First-principles data

crystal	space group	case	theory	remark	result
zircon-type HfSiO$_4$	-	P dopant on a Si site next to a Hf vacancy defect	PBE0	the host may rearrange around P_Si–v_Hf(+1); P_Si–v_Hf can rearrange into a lower defect	binding energy (positive if they attract) (P_Si(+1) + v_Hf(0) → P_Si–v_Hf(+1)) 0.56 eV
hexagonal Zr$_2$Co$_{12}$P$_7$ (11$\bar{2}$0) surface	P$\bar{6}$, no. 174	Co-terminated, with ZrP (out of Zr$_2$P), Co, CoP and CoP beneath	DFT-r2SCAN	-	work function 4.06 eV
orthorhombic Ir$_3$B$_2$ (011) surface	Imma, no. 74	terminated by Ir (out of IrB), with Ir beneath	DFT-r2SCAN	-	work function 5.27 eV
CsCl-type SmCd (111) surface	Pm$\bar{3}$m, no. 221	Sm-terminated, with Cd beneath and, on the other side, Cd-terminated, with Sm beneath	DFT-r2SCAN	-	mean surface energy 1.09 J/m²; mean tensile surface stress averaged over directions 0.7 N/m